First-principles data

Calculations on La₃CeNd₂N₆ [#12] with DFT (r2SCAN) yield an average QTAIM atomic volume of La of 19.9 Å3, an average QTAIM atomic volume of Ce of 17.4 Å3, an average QTAIM atomic volume of Nd of 18.1 Å3 and an average QTAIM atomic volume of N of 16.2 Å3.
With DFT (r2SCAN), we obtain for EuPtSi [P213] an average QTAIM atomic volume of Eu of 20.5 Å3, an average QTAIM atomic volume of Pt of 30.5 Å3 and an average QTAIM atomic volume of Si of 15.1 Å3.
Calculations on Ta₃RhPt₂ [#123] with DFT (r2SCAN) yield an average QTAIM atomic volume of Ta of 13.6 Å3, an average QTAIM atomic volume of Rh of 17.1 Å3 and an average QTAIM atomic volume of Pt of 19.0 Å3.
Calculations on Rh₅Ga₂P [#55] with DFT (r2SCAN) yield an average QTAIM atomic volume of Rh of 15.1 Å3, an average QTAIM atomic volume of Ga of 10.7 Å3 and an average QTAIM atomic volume of P of 11.7 Å3.